With DFT (PBEsol), we obtain for BiBaLi4Sb [P2/m] a hole mass (harmonic mean over directions) of 0.262 m_e and an energy of mixing from Li4BaBi2 and Li4BaSb2 in the R-3m structure of 1.006 meV/atom.
With hybrid DFT (HSE06), we obtain for an Au5KCs4(110) slab [P4/mmm] (5.9 Å film) a calculated band gap of 1.4 eV.
With MS-B86bl, we obtain for a Sn-for-vanadium substitution in VLiSe2 [R3m] (1 in 7) a calculated gap between filled and empty levels of 0.103 eV.
With DFT (r2SCAN), we obtain for a neutral Sc vacancy (next to 8 Ag and 6 Sc) in Mg2Sc3Ag3 [C2/m] (32-atom cell, from the pure elements) a formation energy of 1.6 eV.
With PET-OMat-S (machine-learned potential), we obtain for a neutral Ti vacancy (site 3 of 3) in Ni2Pt3Ti5Ge5 [C2] (30-atom cell, from the pure elements) a formation energy of 3.6 eV.
With HISS, we obtain for a Nb-for-Ta substitution in PtTaSe3Te [Cm] (16.7% Nb) a density of states within about 0.4 eV of the Fermi level of 0.388 states/eV per atom.
Calculations on a (11-20) thin film of PdMg3 (about 12 Å thick, with Cd for the outermost Mg) with hybrid DFT (HSE06) yield a density of states within about 0.2 eV of the Fermi level of 0.423 states/eV per atom.
Calculations on a Pb-for-Ir substitution in Ir2LaB2N [I4/mmm] (1 in 10) with DFT (LDA) (remark: doubtful: it includes the strain energy of another functional's geometry) yield a substitution energy of 4.3 eV.
With hybrid DFT (HSE06), we obtain for Ni6VNb [P-6m2] a density of states within about 0.4 eV of the Fermi level of 0.367 states/eV per atom, a shear modulus (Hill average) of 104.2 GPa, a Young's modulus (Hill average) of 272.0 GPa, a highest zone-centre vibration of the computed cell of 299.9 cm⁻¹, an energy of mixing from VNi3 and NbNi3 in the P63/mmc structure of 7.738 meV/atom and a Poisson's ratio (Hill average) of 0.305.
Calculations on a Rh-for-Co substitution in Co2La2Mg [P4/mbm] (1 in 12) with DFT (r2SCAN) (remark: doubtful: the cells may be in different spin or electronic states, so their differences needn't come from the stated change) yield a substitution energy of -3.8 eV.
Calculations on a Ga2AgLa2(100) slab [P4/mbm] (14.2 Å film) with DFT (r2SCAN) yield a density of states within about 0.2 eV of the Fermi level of 0.958 states/eV per atom.
Calculations on Ta substituting for Y in B2 YIn [Pm-3m] (1 in 16) with r2SCAN+D3(BJ)-ATM+SOC yield a substitution energy of 3.0 eV.
With DFT (r2SCAN), we obtain for a neutral B interstitial defect in GaPtCa [P-6m2] (36-atom cell, from the pure elements) a formation energy of 0.8 eV.
With DFT (r2SCAN), we obtain for Ga3BP4 [Amm2] a longitudinal speed of sound in a polycrystal of 6.473 km/s, a transverse speed of sound in a polycrystal of 3.650 km/s and an elastic Debye temperature of 453.4 K.
Calculations on In4IrCu [P4/mmm] with DFT (LDA) yield a bulk modulus of 99 GPa.
With AM05, we obtain for a neutral O interstitial defect in Cs2GeP2 [Ibam] (30-atom cell) a calculated widest gap near the Fermi level of 1.200 eV and a calculated gap between filled and empty levels of 1.200 eV.